formula  space group  case  method  remark  result
orthorhombic ZnSiN2  No. 46  -  SCAN  doubtful  density of states within about 0.2 eV of the Fermi level 0.027 states/eV per atom
GaSe  -  sheet, +2.4% biaxial strain in its plane  r2SCAN  -  electron affinity 4.07 eV
FeCrO4  -  freestanding sheet, -1.5% uniaxial strain in its plane, at right angles to a shortest lattice vector  PBE+U  doubtful  work function 7.52 eV
Mn2Al2PbGe  P4mm  -  PW91  -  magnetic moment 0.55 μB/atom
Pb3HfSn2O9  Cmmm  -  r2SCAN  doubtful  hole mass (harmonic mean over directions) 1.742 m_e
trigonal ordered Cd0.5Zn0.5Te  No. 156  +1% biaxial strain in the (0001) plane  bond-order (force field)  -  energy relative to the unstrained cell 1.773 meV/atom; mean in-plane stress, positive in tension 0.881 GPa
FeCo4  C2/m  +1% uniaxial strain along [100]  PBEsol  -  longest distance from Fe to its first shell of neighbours 2.498 Å; mean transverse strain -0.255 %
trigonal Cu3Se2Te  No. 156  +1% biaxial strain in the (0001) plane  PBEsol  -  density of states within about 0.4 eV of the Fermi level 0.348 states/eV per atom; energy relative to the unstrained cell 1.148 meV/atom
tetragonal V3Ag4Si6  No. 139  -  PBE  -  volume 15.2 Å³/atom
trigonal Nb2SSe2Te  No. 156  -  r2SCAN  -  density of states within about 0.2 eV of the Fermi level 0.966 states/eV per atom
orthorhombic Sc2Mo4Al3C3  No. 63  +1.6% biaxial strain in the (001) plane  PBE  -  longest distance from Al to its first shell of neighbours 2.817 Å; strain normal to the (001) plane -1.153 %
Cd7Si  P4/mmm  -0.5% uniaxial strain along [001]  PBEsol  -  density 8.278 g/cm³; mean transverse strain 0.144 %
orthorhombic Pb2ZrTiO6  No. 25  -  PBEsol  doubtful: the cell's symmetry or starting geometry may have kept it from a lower structure  lattice constant a 4.012 Å; lattice constant b 7.941 Å; lattice constant c 4.264 Å; shortest distance from Ti to its first shell of neighbours 1.764 Å; longest distance from Ti to its first shell of neighbours 2.038 Å
TaOSe  Cmmm  -  PBE  -  lattice constant a 6.760 Å; lattice constant b 9.132 Å; lattice constant c 3.264 Å; density 9.094 g/cm³; mean distance to the nearest neighbour 2.239 Å
MgZnSe2  P63mc  +3.6% biaxial strain in the (0001) plane  AM05  -  calculated smallest direct gap 1.547 eV
cubic Ge5C3  No. 215  -  MACE-MPA-0 (machine-learned potential)  -  lowest optical phonon at the zone centre (negative if imaginary) 118.2 cm⁻¹